Q: What does rev-vdW-DF2 give for Ta(CH3C(CH2)(CH3)N) adsorbed on Si-terminated TaSi2(10-12) precovered with 15.7 Si per nm² (cell cross-section 1.53 nm^2) (remark: the surface itself rearranges; the layer has a lower arrangement that the search missed; the layer is metastable)?
A: The shortest bond from adsorbate Ta to surface Si is 2.59 Å, the shortest bond from adsorbate Ta to surface Ta is 3.32 Å, the shortest bond from adsorbate C to surface Si is 1.91 Å, the longest C-C bond length within the adsorbate is 1.55 Å, the Ta-N bond length within the adsorbate is 1.82 Å and the C-N bond length within the adsorbate is 1.43 Å.